Calculated properties

RbSnS$_{2}$F in P2$_{1}$/m
functional: r²SCAN
heat of formation: -1.53 eV per atom

Sr$_{6}$SiGeO$_{2}$ in Imm2
functional: HSE
heat of formation: -1.41 eV per atom

Ta$_{2}$Mo$_{3}$VC$_{3}$ in P3m1
functional: GGA-PBEsol
heat of formation: -0.37 eV per atom

BaPd$_{2}$Sn$_{2}$ in C2/m
functional: optB88-vdW
remark: doubtful: it includes the strain energy of another functional's geometry
heat of formation: -0.58 eV per atom

ScAgO in P4/nmm
functional: GGA-PBEsol
heat of formation: -2.00 eV per atom

S3TeVW in P3m1, No. 156
functional: SCAN+rVV10
heat of formation: -0.78 eV per atom

Ga3PAs2 in P3m1
functional: PET-OMAD-S (machine-learned potential)
heat of formation: -0.33 eV per atom

Pd$_{3}$FeZn$_{2}$ in P4/mmm
functional: HSE
heat of formation: -0.61 eV per atom

Fe6SnGe in P4/mmm
functional: MACE-MPA-0 (machine-learned potential)
heat of formation: 0.02 eV per atom

CaBi$_{2}$S$_{3}$O in Cm
functional: LDA
heat of formation: -1.11 eV per atom

Al$_{5}$P$_{2}$Sb$_{3}$ in I$\bar{4}$m2
functional: LDA
heat of formation: -0.31 eV per atom

YAlWO6 in P312
functional: r²SCAN
heat of formation: -3.08 eV per atom

Pt$_{2}$CuAl in P4/mmm
functional: r²SCAN
heat of formation: -0.75 eV per atom

dicopper antimonide in P6$_{3}$/mmc
functional: mBEEF
remark: doubtful: it includes the strain energy of another functional's geometry
heat of formation: 0.10 eV per atom
experiment: Cu2Sb (γ, P4/nmm): formation enthalpy = -12.6 kJ/mol, or -0.0435 eV/atom

Mo2AlC in R-3m
functional: GGA-PBEsol
heat of formation: -0.14 eV per atom

Sr3PdAs4 in Immm
functional: SCAN
remark: doubtful: it includes the strain energy of another functional's geometry
heat of formation: -1.04 eV per atom